An yttrium-on-hafnium substitution next to a zirconium-on-hafnium substitution in baddeleyite-type hafnium oxide (charge +1, spin 1, about C1 symmetry, nucleus: Zr with 7 O at 2.00 to 2.27 Å, part of the defect, 3.65 Å from the atom with the most spin) was studied in HSE06, where its net spin on the atom (in its Voronoi cell) equals -0.001 electrons and its net d spin on the atom (in its PAW sphere) equals -0.001 electrons.
A phosphorus-on-carbon substitution next to a vanadium-on-silicon substitution in 4H-silicon carbide (4H polytype, charge +1, spin 1/2, on the quasi-cubic site of C and the quasi-cubic site of Si, about Cs symmetry, nucleus: P with 3 Si at 2.17 Å and 1 V at 2.31 Å, part of the defect, 2.31 Å from the atom with the most spin) was studied in DD-PBE0 on HSE06 geometries, where its net spin on the atom (in its Voronoi cell) equals 0.000 electrons.
Within r²SCAN on HSE06 geometries, La on Zr's site next to Ta on Hf's site in HfZrO4 [Pc] (polar orthorhombic phase, Hf and Zr in alternate (001) planes, charge -1, spin 1/2, about C1 symmetry, nucleus: Hf with 7 O at 2.05 to 2.26 Å, 3.83 Å from the atom with the most spin) is found to have a net spin on the atom (in its Voronoi cell) of 0.004 electrons.